First-principles data

| Crystal | Space group | Case | measured | Functional | Result |
|---|---|---|---|---|---|
| TaMn$_{7}$Ni$_{8}$As$_{8}$ | Pm, no. 6 | - | - | DFT-r2SCAN | atomic volume 14 Å3/atom |
| Zn$_{5}$CoMo$_{6}$O$_{24}$ | P$\bar{4}$m2, no. 115 | - | - | r²SCAN+U | D$_{calc}$ 2.06 g/cc; signed distance to the hull of all other phases (positive above) 54 meV atom⁻¹ |
| Os$_{2}$TaAl | P4/mmm, no. 123 | - | - | DFT-r2SCAN | D$_{calc}$ 16.51 g/cc; cohesive energy per atom 7.58 eV per atom; Fermi-level density of states 0.011 per eV per atom |
| HfFe$_{11}$Co$_{4}$Be$_{32}$ | F$\bar{4}$3m, no. 216 | - | - | DFT-r2SCAN | E$_{form}$ -0.2 eV per atom |
| Ag$_{4}$PtSe$_{3}$ | P6$_{3}$/mmc, no. 194 | - | - | r²SCAN+rVV10 | E$_{form}$ 0.0 eV per atom |
| NiZrN2 | Cmcm | - | - | DFT-r2SCAN | D$_{calc}$ 6.78 g/cc; cohesive energy per atom 5.92 eV per atom; Fermi-level density of states 0.309 per eV per atom |
| Mn$_{2}$RhGe | I$\bar{4}$m2, no. 119 | - | - | DFT-r2SCAN | atomic volume 14 Å3/atom |
| zinc titanium nitride | P2$_{1}$/c, no. 14 | spin-restricted | - | DFT-r2SCAN | E$_{form}$ -1.0 eV per atom |
| TiTa2W2B4C3 | P-6m2 | - | - | DFT-r2SCAN | total magnetic moment per atom 0.0 μB per atom |
| CuGaGe$_{2}$P$_{4}$ | Pc, no. 7 | spin-restricted | - | r²SCAN+rVV10 | E$_{form}$ -0.2 eV per atom |
| MgOs$_{2}$O$_{6}$ | Pnn2, no. 34 | - | - | DFT-HSE06 | maximum local moment m$_{max}$ 1.29 Bohr magnetons; volume magnetization μ$_{0M}$ 0.00 T |
| Li2YMn2Zr2N6H | Cm | - | - | DFT-r2SCAN | maximum altermagnetic spin splitting 0.30 eV; average altermagnetic spin splitting 0.069 eV; stabilization energy of the best altermagnetic state over the best non-altermagnetic state 17.5 meV per magnetic atom |
| ZrSi2 | Cmcm | - | band gap 0 eV (metallic, no gap) | DFT-r2SCAN | calculated E$_{gap}$ 0.0 eV |
| MnSi$_{2}$B$_{2}$O$_{8}$ | Pnma, no. 62 | - | - | r²SCANh | energy gap at the r²SCANh level 5.87 eV; r²SCANh direct–fundamental gap difference 0.00 eV |
| AcSbS$_{3}$ | Pna2$_{1}$, no. 33 | - | - | r²SCAN+rVV10 | atomic volume 27 Å3/atom |
| K$_{4}$LiBi$_{11}$Fe$_{12}$O$_{38}$ | F$\bar{4}$3m, no. 216 | - | - | DFT-HSE06 | calculated E$_{gap}$ 2.3 eV |